Computed values

Q: What does scalar-relativistic ωB97M-V give for an isolated pair of neutral Pd and Cs atoms (lowest electronic state found, classical scattering by the repulsive part of the potential, by centre-of-mass energy) (remark: not checked against measurements)?
A: The momentum-transfer cross section (at 100 eV) is 5.33 Å², the momentum-transfer cross section (at 300 eV) is 3.55 Å², the momentum-transfer cross section (at 1000 eV) is 2.03 Å² and the momentum-transfer cross section (at 3000 eV) is 1.10 Å².

Task: estimate the DFT-r2SCAN result for Ga-doped, O-deficient tetragonal Hf₀.₅Zr₀.₅O₂ (P42/nmc) with Ga on 12.5% of cation sites and compensating vacancies on 3.12% of O sites (epitaxially strained to the (001) plane of the polar phase at 0% biaxial strain, in its own lowest-energy orientation, single Hf₁₄Zr₁₄Ga₄O₆₂ SQS) (remark: not checked against measurements; the tetragonal cell is distorted, and is tetragonal only on average).
Answer: shortest edge of the pseudocubic cell 5.027 Å, middle edge of the pseudocubic cell 5.067 Å and longest edge of the pseudocubic cell 5.272 Å

Task: estimate the LAK on r2SCAN geometries result for an O atom (bonded to 1 In, 2 Ga and 1 Zn; 2.79 Å from the defect) at an O vacancy holding two H (charge +2; as one H on metal and a hydroxyl; the missing O was bonded to 3 Ga; nearest metals Ga at 1.6 Å, Ga at 2.1 Å, Ga at 2.7 Å, Ga at 2.9 Å and In at 3.4 Å) in amorphous InGaZnO4 (cooled at 3 K/ps) (remark: such values missed their lab check; a learned potential made the glass; includes a lasting rearrangement of the glass; the sign means little, as η is near 1).
Answer: quadrupole coupling C_Q of ¹⁷O 3.00 MHz

Task: estimate the RPBE//rev-vdW-DF2 result for the reaction (Cp)* → cyclo[CCHCHCHCH]* + H* on Si-terminated CoSi2(111) precovered with 2.0 Co(Cp) per nm² (slab cell with a surface area of 1.49 nm²) (remark: not checked against measurements).
Answer: reaction energy (each species adsorbed separately) 0.00 eV

Task: estimate the DFT-HSE06 result for Sb on Ge's site next to a vacancy of Ge in diamond-cubic Ge (space group Fd-3m) (net spin 1 μB at charge 0 and 2 μB at charge -1) (remark: the spin is unsure; depends on the cell's size; such values missed their lab check).
Answer: emission width at 0 K (electron capture at charge 0) 0.06 eV

Q: What does DFT-r2SCAN give for an O vacancy holding one H (charge 0; as H on metal; the missing O was bonded to 3 Ga; nearest metals Ga at 1.9 Å, Ga at 2.0 Å, Ga at 2.4 Å, Ga at 3.4 Å and Ga at 3.6 Å) in amorphous Ga₂O₃ (remark: not checked against measurements; a learned potential made the glass; it may ionize in a larger cell; this form is never the stable one in HSE06)?
A: The standard deviation of the whole ESR pattern from In, Ga and H hyperfine splittings is 175.8 mT, the standard deviation of the whole ESR pattern from In, Ga and H hyperfine splittings (without the nucleus that adds most) is 49.6 mT and the participation ratio of the spin (as a share of a cell of about 180 atoms) is 0.030.

Q: What does r2SCAN-D4//ωB97X-D3(BJ) give for the gas-phase ion-pair formation e⁻ + AlH3(AsH3) → AlH3⁻ + AsH3⁺ + e⁻ (remark: not checked against measurements)?
A: The thermochemical threshold energy at 0 K is 9.66 eV.

Q: What does PBEsol ΔSCF on HSE06 geometries give for the mean line of the regular O atoms inside the amorphous HfO2 in a stack of HfO2/SiO2 on Si(110) (remark: one small model of the interface; includes this model's interface dipole)?
A: The core-level O 1s binding energy (from the valence band maximum of Si, calibrated to one measured line) is 530.68 eV.

Q: What does DFT-HSE06 give for Sb on In's site in wurtzite InN (space group P63mc) (charge +2)?
A: The on-site force constant of Sb (softest direction) is 27.4 eV/Å², the on-site force constant of Sb (intermediate direction) is 28.7 eV/Å² and the on-site force constant of Sb (stiffest direction) is 28.7 eV/Å².

Q: What does ωB97M-V/SMD//B3LYP-D4 with no outer waters give for [Ba(C₂H₄NO₂)(H₂O)₈]⁺(aq) (distorted tricapped trigonal prismatic, singlet, ligand bound by 1 carboxyl O; ligand, in any protonation state: glycinate)?
A: The intrinsic atomic orbital charge on Ba is 1.83 e, the intrinsic atomic orbital charge on the glycinate ligand is -0.71 e, the mean intrinsic atomic orbital charge per water ligand is -0.01 e and the intrinsic atomic orbital charge on the most positive H is 0.423 e.

Task: estimate the ωB97X-D3(BJ) result for gaseous CrO2HEt (name: ethylhydridodioxochromium).
Answer: Cr-O distance (center to ligand) 1.549 Å, Cr-H distance (center to ligand) 1.561 Å, Cr-C distance (center to ligand) 1.983 Å, C-Cr-H angle 129 degrees, C-Cr-O angle 106 degrees and H-Cr-O angle 100 degrees

Q: What does transition-state theory on optB88-vdW//r2SCAN+rVV10 give for the reaction Ru(EtCp)* + H2 → RuH* + EtCpH on methylated amorphous SiO2 (a model of SiOCH), with 2.8 Si-CH3 and 1.4 OH per nm², carrying the product of O-H* + Ru(EtCp)(dmpd) → O-Ru(EtCp)* + Hdmpd (10 Pa gas pressure, 1.45 nm² cell) (remark: not checked against measurements; from a constrained structure, not a true saddle; one patch of a glass that a learned potential made; the precursor's own reaction is doubtful; the slab may have a lower form; with estimated vibrations)?
A: The log10 of the rate constant of the reaction from the adsorbed state in s⁻¹ (250 °C) is 5.8.

Task: estimate the transition-state theory on rev-vdW-DF2//r2SCAN+rVV10 result for the reaction GaH(g) + NH2* → NH(GaH2)* (insertion in a surface bond) at a surface Ga atom on otherwise H-terminated GaN(0001) (H-covered to 0.75 monolayer, next to an H-covered Ga, 1.05 nm² periodic surface cell) (remark: not checked against measurements; the surface rearranged as it relaxed).
Answer: log10 of the rate of crossing the barrier in s⁻¹ (from the gas at 1 Torr, per free site, 900 °C) 2.9, log10 of the rate of crossing the barrier in s⁻¹ (from the gas at 1 Torr, per free site, 1100 °C) 2.9, log10 of the rate constant of crossing the barrier in s⁻¹ (from the adsorbed state, 700 °C) 0.7, log10 of the rate constant of crossing the barrier in s⁻¹ (from the adsorbed state, 900 °C) 2.9 and log10 of the rate constant of crossing the barrier in s⁻¹ (from the adsorbed state, 1100 °C) 4.4

Q: What does optB88-vdW//rev-vdW-DF2 give for cyclic CCCHCHCHCH adsorbed on the Rh(111) surface (remark: the same calculation in rev-vdW-DF2 missed its lab check)?
A: The formation energy (against CH4(g) and H2(g)) is 5.99 eV.

Task: estimate the PBEsol ΔSCF on r2SCAN geometries result for an Au substitutional on In in cubic indium oxide (charge 0, on the In site with 6 O at 2.13 to 2.23 Å, atom: O with 3 In at 2.05 to 2.11 Å and 1 Au at 2.63 Å, 2.6 Å from the defect) (remark: such values missed their lab check).
Answer: core-level O 1s binding-energy shift (relative to the perfect crystal) -0.64 eV

Q: What does DFT-r2SCAN give for an In atom (bonded to 5 O; to 6 O without the defect; 2.69 Å from the defect) at an O vacancy (charge 0; the missing O was bonded to 2 In and 2 Zn; nearest metals In at 1.4 Å, Zn at 2.1 Å, In at 2.7 Å, Zn at 3.2 Å and Zn at 3.3 Å) in a-InZnO (In:Zn = 1:3) (remark: such values missed their lab check, which had only other elements; a learned potential made the glass; includes a lasting rearrangement of the glass)?
A: The quadrupole coupling C_Q of ¹¹⁵In is -161 MHz and the field-gradient asymmetry η is 0.41.

Task: estimate the r2SCAN+rVV10 result for a polar o-phase (Pca21) Hf₀.₅Zr₀.₅O₂ (010) film with 6 layers of metal ions and vacuum on both sides (peroxide-forming O adatoms at a coverage of 1 per 27 Å² on each side, polar axis along [001], Hf and Zr on alternating planes) (remark: not checked against measurements).
Answer: polar displacement in the film's middle as a share of the bulk's (along the bulk's direction) 86 %, polar displacement of the cations relative to the anions in the film's middle (in-plane magnitude) 0.248 Å and polar displacement of the cations relative to the anions in the film's middle (out-of-plane magnitude) 0.000 Å

Q: What does DD-r2SCAN give for a La vacancy in hexagonal lanthanum oxide (space group #164) (net spin moment: 1 μB for charge -2, 0 μB for charge -3) (remark: one charge is never the lowest (negative U); such barriers missed their lab check, and real ones can be far lower)?
A: The classical capture barrier from the configuration-coordinate curves (electron capture at charge -2) is 1.26 eV.

Task: estimate the LAK ΔSCF on r2SCAN geometries result for an O atom (neighbours Zn at 1.93 Å (which has 3 O), In at 2.07 Å (4 O), In at 2.10 Å (6 O); 2.83 Å from the defect) at an O vacancy holding one H (charge -1; as H on metal; the missing O was bonded to 3 In and 1 Zn; nearest metals In at 1.9 Å, Zn at 2.3 Å, In at 2.3 Å, In at 2.5 Å and In at 3.7 Å) in amorphous indium gallium zinc oxide with an atomic ratio of In:Ga:Zn = 5:1:3 (remark: not checked against measurements; a learned potential made the glass; it may ionize in a larger cell; metals trap two of the electrons, and in HSE06 such forms are almost never as stable as charge +1; without the cell's charged background, about 0.2 eV higher per unit of positive charge).
Answer: core-level O 1s binding-energy shift (relative to its element's mean in the defect-free film) -0.78 eV

Q: What does PBE0-D3(BJ)//ωB97X-D3(BJ) give for the gas-phase dissociative electron attachment e⁻ + TiCl3(OSiMe3) → TiCl2(OSiMe3) + Cl⁻ (remark: not checked against measurements)?
A: The thermochemical threshold energy at 0 K is 0.45 eV.

Q: What does ωB97X-D3(BJ) give for the precomplex for the vapor-phase addition of Al(CH₃)₃ to cyclic OSiH₂OSiH₂OSiH₂ forming Al(OSiH₂OSiH₂OSiH₂CH₃)(CH₃)₂ (singlet; second reactant: a molecular model of a siloxane ring of three Si; surface modeled: silica)?
A: The Si-C distance (bond that the reaction forms) is 3.23 Å and the Si-C Mayer bond order (bond that the reaction forms) is 0.07.

Q: What does PBE0-D3(BJ) give for the gas-phase reaction GeCl2(OiPr)2 → GeCl2(OiPr) + OiPr?
A: The Ge-O distance to the leaving ligand in the reactant is 1.742 Å, the total Wiberg-Mayer bond order to the leaving ligand is 0.80, the relaxed force constant of the bond that breaks is 413 N/m, the Bader charge on the leaving ligand in the reactant is -0.58 e and the electronic dissociation energy to unrelaxed fragments is 371 kJ/mol.

Task: estimate the DFT-r2SCAN result for an O atom (bonded to 1 In and 2 Ga; 2.79 Å from the defect) at an O vacancy holding two H (charge +2; as one H on metal and a hydroxyl; the missing O was bonded to 1 In and 2 Ga; nearest metals Ga at 1.8 Å, Ga at 1.9 Å, In at 2.4 Å, Ga at 3.4 Å and In at 3.8 Å) in a-InGaO (In:Ga = 1:1) (remark: not checked against measurements; a learned potential made the glass; without the cell's charged background, about 0.2 eV higher per unit of positive charge; with the core hole its sign may differ).
Answer: initial-state O 1s binding-energy shift (relative to its element's mean in the defect-free film) 0.46 eV and initial-state O 1s binding-energy shift (relative to the same atom without the defect) 0.32 eV

Task: estimate the ωB97M-V//r2SCAN+rVV10 result for the reaction Mn* + 2 Cl* + 2 pyridine(g) → Mn vacancy + MnCl2(py)2(g) (py = pyridine) at a top Mn atom (originally bonded to 5 Cl) on (10-14) MnCl₂ surface (1.58 nm² slab cell) (remark: not checked against measurements).
Answer: overall reaction energy per atom removed 0.69 eV

Task: estimate the DFT-HSE06 result for a peroxide O-O bond arising from self-trapping of holes (net charge +2) in amorphous In-Ga-Zn-O with [In]:[Ga]:[Zn] = 4:1:1 (on atoms within a few Å of an O site at the VBM, initially bonded to Zn (1.92 Å), Zn (1.92 Å) and In (2.04 Å)) (remark: a learned potential made the glass; not checked against measurements, and a related check on crystals missed; a single hole may be bound too weakly; one site in one model; includes a lasting rearrangement of the glass).
Answer: effective correlation energy U -0.82 eV

Task: estimate the r2SCAN+rVV10 result for the clean RuAl(110) surface after uptake of 12.0 I atoms/nm² (1.00 nm² slab cell) (remark: a rebuilt layer, which a real surface needn't reach; from a provisional projection; r2SCAN+rVV10's magnetism here may be an artefact).
Answer: mean I-Ru ICOHP (added I bonded to 2 Ru) -1.84 eV and mean I-Ru bond order ICOBI (added I bonded to 2 Ru) 0.38

Q: What does r2SCAN + Kubo-Greenwood on PBEsol geometries give for a random distribution of rhodium vacancies in rhodium silicide (space group #198) (concentration 12% on the rhodium sublattice, 6.2 per 100 sites overall, frozen ions, orientationally averaged) (remark: not checked against measurements; the true value may be far higher, owing to localization; the host has few or slow carriers, so it may be off severalfold)?
A: The residual resistivity is 344 μΩ cm and the residual resistivity per defect concentration is 55 μΩ cm per % of sites.

Q: What does DFT-r2SCAN give for O interstitial in 3:1:1 (In:Ga:Zn) amorphous In-Ga-Zn oxide (at a site where it rests at charge 0 as a peroxide ion, with O bonded to In at 2.16 Å, In at 2.19 Å, and O bonded to In at 2.16 Å, In at 2.19 Å, Zn at 2.48 Å, Fermi level at the conduction band minimum, against ½O2) (remark: a learned potential made the glass; not checked against measurements, and a related check on crystals missed; one site in one model)?
A: The formation energy (charge 0) is 0.88 eV and the formation energy (charge -2) is -0.30 eV.

Task: estimate the ωB97X-D3(BJ) result for gaseous AcOnBu (name: butyl acetate).
Answer: Hirshfeld charge on the C atom that bears no H 0.20 e

Task: estimate the transition-state theory on optB88-vdW//r2SCAN+rVV10 (no better than guessing on published processes) result for the initial uptake of bis(tert-butylimido)bis(dimethylamido)molybdenum with no inhibitor on bare Cu(111) versus amorphous SiO2 with 4.1 OH per nm² (precursor at 10 Pa) (remark: r2SCAN+rVV10 missed its lab check on sticking probabilities; first steps on ideal surfaces, not a film's selectivity; one patch of a glass that a learned potential made; the limits are for a further step that takes 1 s or no time; the slab has a lower form; this approach missed its lab check on selectivity; uptake on SiO2 may be too high).
Answer: lower limit of log10 of the uptake rate on Cu(111) over that on SiO2 (250 °C) -4.0, lower limit of log10 of the uptake rate on Cu(111) over that on SiO2 (350 °C) -6.1, upper limit of log10 of the uptake rate on Cu(111) over that on SiO2 (250 °C) -3.0 and upper limit of log10 of the uptake rate on Cu(111) over that on SiO2 (350 °C) -3.9

Task: estimate the r2SCAN+rVV10//rev-vdW-DF2 result for CHNH(ads) → CH(ads) + NH(ads) on Si-terminated t-WSi₂(112) (remark: not checked against measurements; the surface itself rearranges).
Answer: reaction energy (each species adsorbed separately) -1.26 eV

Task: estimate the LC-ωPBE-D3(BJ)/SMD//B3LYP-D4 result for the aqueous-phase oxidation of SiH(GeH₃)(SiH₃)-GeH₃ (a model cluster for SiGe) with H₂O₂ at the Si-Ge bond (1 M etchant, +3 explicit H2O, multi-step oxidation) (remark: this method missed its lab check; ωB97M-V's barriers for Ge and SiGe are far above those from measured etch rates).
Answer: Gibbs energy barrier at 25 °C (largest rise from the reactants or any minimum reached first) 158.2 kJ/mol and log10 of the Eyring rate per bond in s⁻¹ (25 °C, 1 mol/L of etchant) -14.9